Calculated properties

compound & symmetry & case & theory & result & measured \\
\hline
B1 zinc monosulfide & - & (001) plane strained biaxially by -1.6% & r²SCAN & calculated density 5.071 g/cc; ⟨d$_{NN}$⟩ 2.491 Å; shortest Zn nearest-neighbour distance 2.491 Å; d$_{max}$ from Zn to its first coordination shell 2.571 Å; out-of-plane strain ε$_{⊥}$ for the (001) orientation 1.531 % & unstrained ZnS (α, P63mc): density = 4.087 g/cm³ \\
SnIn2Se4 & R3m & R3m order with 30% unlike pairs & r2SCAN+rVV10 & calculated density 6.076 g/cc; ⟨d$_{NN}$⟩ 2.757 Å; lattice parameter a 4.016 Å; unit-cell parameter c 77.97 Å & - \\
Hf$_{3}$N$_{6}$RuZr$_{2}$ & P3m1 & - & r²SCAN & calculated density 10.48 g/cc; ⟨d$_{NN}$⟩ 2.195 Å; lattice parameter a 3.177 Å; unit-cell parameter c 16.37 Å; ⟨d$_{NN}$⟩ (Ru site, 6-fold coordination) 2.396 Å & - \\
Au$_{5}$Pt$_{3}$ & Cmmm & - & r²SCAN & calculated density 19.56 g/cc; ⟨d$_{NN}$⟩ 2.824 Å; lattice parameter a 8.137 Å; length of lattice vector b 8.311 Å; unit-cell parameter c 3.942 Å; ⟨d$_{NN}$⟩ (Au site, 12-fold coordination) 2.870 Å & - \\
Hf2V2SSe7 & P3m1 & - & r2SCAN+D3(BJ) & calculated density 6.454 g/cc; ⟨d$_{NN}$⟩ 2.572 Å; lattice parameter a 3.497 Å; unit-cell parameter c 25.35 Å; ⟨d$_{NN}$⟩ (Hf site, 6-fold coordination) 2.639 Å & - \\
zinc-blende AlAs & F-43m & -1% biaxial strain in the (001) plane & PBEsol & calculated density 3.729 g/cc; ⟨d$_{NN}$⟩ 2.452 Å; shortest As nearest-neighbour distance 2.452 Å; d$_{max}$ from As to its first coordination shell 2.452 Å; out-of-plane strain ε$_{⊥}$ for the (001) orientation 0.999 % & unstrained AlAs (F-43m): density = 3.79 g/cm³ (298 K) \\
Fr$_{9}$P$_{2}$Sb & Immm & - & HSE06 & calculated density 6.271 g/cc; ⟨d$_{NN}$⟩ 3.860 Å; lattice parameter a 6.424 Å; length of lattice vector b 9.345 Å; unit-cell parameter c 19.33 Å; ⟨d$_{NN}$⟩ (P site, 14-fold coordination) 4.231 Å & - \\
CdO$_{8}$Sc$_{4}$Sr & P-31m & - & HSE06 & calculated density 3.677 g/cc; ⟨d$_{NN}$⟩ 2.060 Å; lattice parameter a 5.748 Å; unit-cell parameter c 8.017 Å; ⟨d$_{NN}$⟩ (Cd site, 12-fold coordination) 3.161 Å & - \\